Calculated properties

Interstitial lutetium (Lu_i) in lutetium monosilicide (LuSi) (Cmcm) (interstitial void site, not a split interstitial, lowest-energy configuration found) was studied in r2SCAN + dilute-defect thermodynamics (remark: not checked against measurements), where its E_f^eff (300 °C, stoichiometric) equals 6.78 eV, its Arrhenius formation energy at 300 °C in Lu-rich material (0.2 at.% excess Lu) equals 4.67 eV and its Arrhenius formation energy at 300 °C in Si-rich material (0.2 at.% excess Si) equals 8.23 eV.
Within PBEsol + dilute-defect thermodynamics, interstitial aluminum (Al_i) in Al4Ca (I4/mmm) (interstitial void site, not a split interstitial, lowest-energy configuration found) (remark: not checked against measurements) is found to have an E_f^eff (300 °C, stoichiometric) of 1.65 eV, an Arrhenius formation energy at 300 °C in Al-rich material (0.2 at.% excess Al) of 1.54 eV and an Arrhenius formation energy at 300 °C in Ca-rich material (0.2 at.% excess Ca) of 2.16 eV.
Within PBEsol + dilute-defect thermodynamics, a silicon vacancy (V_Si) in pentamolybdenum trisilicide (Mo5Si3) (I4/mcm) (Wyckoff multiplicity 4, site symmetry 422) (remark: the same calculation in r2SCAN missed its lab check on diffusion in compounds) is found to have an E_f^eff (300 °C, stoichiometric) of 1.68 eV, an Arrhenius formation energy at 300 °C in Mo-rich material (0.2 at.% excess Mo) of 0.85 eV and an Arrhenius formation energy at 300 °C in Si-rich material (0.2 at.% excess Si) of 2.54 eV.
An aluminum vacancy (V_Al) in Al3Cu2 (P-3m1) (site symmetry 3m., multiplicity 2) was studied in r2SCAN + dilute-defect thermodynamics (remark: this method missed its lab check on diffusion in compounds), where its E_f^eff (300 °C, stoichiometric) equals 0.75 eV, its Arrhenius formation energy at 300 °C in Al-rich material (0.2 at.% excess Al) equals 0.85 eV and its Arrhenius formation energy at 300 °C in Cu-rich material (0.2 at.% excess Cu) equals 0.69 eV.